According to HSE06, the (10-10) surface of Pd3Ni3Ge2Si [P-62m] (5.4 Å film) has a work function of 4.56 eV.
According to HISS+SOC, a sheet of WReS3Se [Cm] (1 layer) (remark: doubtful) has a work function of 4.28 eV.
According to HSE06, the (10-10) Ir2B3 surface [No. 194] (slab thickness = 8.0 Å) has a work function of 5.26 eV.
At the HSE06 level, the (11-20) surface of Sc4IrCu2In [R-3m] (11.6 Å film) shows a work function of 3.65 eV.
According to PBEsol, a thin film exposing the (010) face of WIrRh (approximately 9 Å thick, indexed in the ordered unit cell, with Co on the outermost Ir sites) has a work function of 4.93 eV.
At the PBEsol level, the (0 1 0) TiWNi2Si2 surface [No. 11] (slab thickness = 7.2 Å) shows a work function of 4.69 eV.
At the r²SCAN+SOC level, the (110) surface of NbPt2 [Immm] (9.1 Å film) shows a work function of 4.83 eV.
According to r2SCAN, the (1 0 0) BaPt4Si4 surface [No. 87] (slab thickness = 8.4 Å) has a work function of 4.16 eV.
According to PBEsol, As substituting for Te (site 3 of 3) in a sheet of HfZr2Se3Te3 (on 1 of 9 sublattice sites) has a work function of 5.16 eV.
According to r2SCAN, the (1 1 0) Au3Cu2 surface [No. 139] (slab thickness = 4.0 Å) has a work function of 5.14 eV.
At the PBEsol level, the (100) surface of Ag2CuSnSe4 [I-4] (11.7 Å film) shows a work function of 5.08 eV.
According to PBEsol, the (1 0 0) CaFeO2Cl surface [No. 12] (slab thickness = 4.7 Å) (remark: not the ground state) has a work function of 4.94 eV.
According to MS0, the (0001) Au3Ag surface [No. 194] (slab thickness = 9.6 Å) (remark: doubtful) has a work function of 5.06 eV.
At the r2SCAN level, the (1 0 0) HfPtNiZn surface [No. 119] (slab thickness = 4.0 Å) shows a work function of 4.26 eV.
At the r2SCAN level, the (100) surface of VPd5Au2 [I4/mmm] (9.8 Å film) (remark: doubtful) shows a work function of 4.96 eV.
At the r2SCAN level, the (0001) surface of RhPt3Sb8 [R-3] (7.4 Å film) shows a work function of 4.61 eV.